Task: estimate the DFT-r2SCAN result for an O vacancy neighboring N incorporated on the O sublattice in C-type yttrium oxide (charge +1, C1 symmetry).
Answer: bond length N-Y (the shortest at the defect) 2.169 Å and net spin moment 0 μB

Q: What does r²SCAN with half a core hole give for an O atom (of a hydroxyl; neighbours Ga at 1.88 Å (which has 5 O), Zn at 2.12 Å (4 O); H at 0.970 Å; 0.97 Å from the defect) at interstitial H (charge +1; as a hydroxyl; nearest metals Ga at 2.4 Å, Zn at 2.7 Å, Ga at 2.8 Å, Zn at 2.8 Å and Ga at 3.4 Å) in amorphous ternary oxide containing gallium and zinc in a mole ratio of 1 to 1 (remark: such values missed their lab check; a learned potential made the glass)?
A: The shift of the onset of the O K-edge absorption (relative to the same atom without the defect) is 2.23 eV and the shift of the centroid of the O K-edge absorption (relative to the same atom without the defect) is 1.07 eV.

Q: What does G0W0@ωB97X-D3(BJ)//ωB97X-D3(BJ) give for gaseous Se(CF3) (name: (trifluoromethyl)selenium) (remark: not checked against measurements)?
A: The binding energy of occupied level 7 (counted from the highest, with levels of like energy grouped) is 16.2 eV, the binding energy of occupied level 8 (counted from the highest, with levels of like energy grouped) is 17.2 eV, the binding energy of occupied level 9 (counted from the highest, with levels of like energy grouped) is 18.7 eV, the binding energy of occupied level 10 (counted from the highest, with levels of like energy grouped) is 19.0 eV, the binding energy of occupied level 11 (counted from the highest, with levels of like energy grouped) is 20.6 eV and the binding energy of occupied level 12 (counted from the highest, with levels of like energy grouped) is 22.4 eV.

Q: What does rev-vdW-DF2 give for dissociation of adsorbed SiCl$_{2}$OH into adsorbed SiCl$_{2}$ and OH on the (110) surface of tetragonal MoSi$_{2}$, Mo/Si-terminated (remark: not checked against measurements)?
A: The reaction energy (each species adsorbed separately) is 0.41 eV.